Compound, Space group, Method, Result
monoclinic Gd₂ZrO₅, P2₁/c, DFT-HSE06, calculated least direct gap 5.53 eV; calculated band gap with spin-orbit coupling 5.53 eV; density 7.30 g/cm³; energy above competing phases 39 meV/atom
SrAg6Si2, P4/mmm, r²SCAN+rVV10, volume 18.7 Å³/atom
GdCuO3, R-3c, DFT-HSE06, formation energy -1.94 eV/atom
monoclinic CaAu₂Si, P2₁/c, DFT-r2SCAN, density 9.77 g/cm³; energy above competing phases 28 meV/atom; cohesive energy 4.00 eV/atom; states at Fermi level 0.24 per eV per atom
orthorhombic MgBe₂Te₃, Cmc2₁, r²SCAN+rVV10, net magnetic moment 0.00 μB/atom
huntite-type yttrium gallium borate, -, "the study of doping limits (r²SCAN, against HSE06's band edges)", n-type doping limit below the conduction-band bottom 1.75 eV; p-type doping limit above the valence-band top 1.27 eV
tetragonal Ag₂GaAlS₄, I-4, r²SCAN+rVV10, density 4.34 g/cm³; energy above competing phases 1 meV/atom; cohesive energy 3.94 eV/atom
tetragonal La₃Mg₂ (103) surface, I4/mmm, r²SCAN+rVV10, surface energy 0.98 J/m2